{"formula": "PdRh2Se4", "sg": "No. 12", "xc": "r2SCAN", "theoretical density [g/cm³]": 7.73, "ΔE vs. competing phases [meV atom⁻¹]": 46, "cohesive energy [eV atom⁻¹]": 4.02, "DOS at EF [per eV per atom]": 0.52}
{"formula": "bcc elemental tantalum (100) surface", "xc": "r2SCAN", "surface formation energy [J m⁻²]": 2.67, "experiment": "Ta (Im-3m): mean surface energy = 2.5 J/m² (at the melting point)"}
{"formula": "Mg2BN2Br", "sg": "No. 15", "xc": "HSE06", "calculated energy gap [eV]": 4.62}
{"formula": "GdNiGa3Ge (114) surface", "sg": "No. 107", "xc": "r2SCAN", "surface formation energy [J m⁻²]": 1.12}
{"formula": "orthorhombic germanium(II) sulfide", "xc": "HSE06 with spin-orbit coupling", "difference between the direct and fundamental band gaps (HSE06+SOC) [eV]": 0.01, "SOC-induced band gap narrowing (HSE06) [eV]": 0.00}
{"formula": "TlNbB2O6", "sg": "No. 33", "xc": "r2SCAN", "calculated energy gap [eV]": 3.91}
{"formula": "MgCd3Se4", "sg": "P-43m", "xc": "DD-r2SCANH with spin-orbit coupling", "calculated energy gap [eV]": 2.41}
{"formula": "CdIn4Sb4Se (11-20) surface", "sg": "No. 160", "xc": "the study of adsorption in HSE06+D4 (starting from r2SCAN+rVV10's structures)", "H* adsorption energy ΔE_ads (hybrid DFT, HSE06+D4) [eV]": 0.72}
{"formula": "CaHfIr", "sg": "P4/nmm", "case": "(001) surface", "xc": "r2SCAN", "remark": "on (001), with the saddle 0.82 eV below the gas", "energy barrier for dissociating gaseous H2O on the surface (r²SCAN) [eV]": 0.00}
{"formula": "Mg2TeSe", "sg": "No. 160", "case": "N_{Te}", "xc": "r2SCAN+rVV10, against HSE06's band edges", "acceptor CTL w.r.t. VBM [eV]": 0.53, "depth of the defect's deepest level from the nearer band edge [eV]": 0.53, "defect PL peak position [eV]": 1.69, "classical capture barrier [eV]": 1.74}
{"formula": "Ca3Mg7Pd4", "sg": "C2/m", "xc": "r2SCAN+rVV10", "elongation ratio of the Wulff shape": 1.03, "flatness of the equilibrium crystal shape": 1.03, "proportion of the equilibrium particle surface occupied by the dominant facet type [%]": 14, "mean surface energy of the equilibrium morphology [J m⁻²]": 0.973, "formation energy E_f of 5 nm NPs [eV atom⁻¹]": -0.298, "particle sphericity from the Wulff construction": 0.96}
{"formula": "Zr3InC (110) surface", "sg": "No. 221", "xc": "r2SCAN", "work function φ [eV]": 2.73}